| Crystal | Symmetry | Functional | Remark | Formation energy [eV per atom] |
|---|---|---|---|---|
| NbSiSb | P4/nmm | mBEEF | - | -0.45 |
| Ta4AlGe | I422 | PET-OMAD-S (machine-learned potential) | - | -0.29 |
| Rb2BiOF5 | I4mm | DFT (LDA) | doubtful: it includes the strain energy of another functional's geometry | -2.31 |
| Ag2RhCu | P4mm | WC | - | 0.14 |
| Sc4AgZn | P4/mmm | MACE-MPA-0 (machine-learned potential) | - | -0.19 |
| HfTa2V3C6 | P4mm | DFT (r2SCAN) | - | -0.64 |
| L10 VPt | - | optB86b-vdW | - | -0.57 |
| HgCd4Se4Te | Imm2 | PET-OMAD-S (machine-learned potential) | - | -0.45 |
| CsRbAuP | Ama2 | DFT (LDA) | - | -0.53 |
| Sr2IrRhN2 | Pmmm | r2SCAN+rVV10 | - | -0.74 |
| stannite Cu2ZnGeS4 | I-42m | r2SCAN+D3(BJ)-ATM | - | -0.62 |
| NaCdBi | F-43m | SOGGA | - | -0.15 |
| Ag2ZnGeSe4 | I-42m | hybrid DFT (HSE06) | - | -0.41 |
| Al4AsBi3 | Pmm2 | DFT (LDA) | - | -0.09 |
| Zn2SeTe | P4/mmm | PET-OMat-S (machine-learned potential) | - | -0.25 |
| Lu2CS | P63/mmc | mBEEF | - | -1.44 |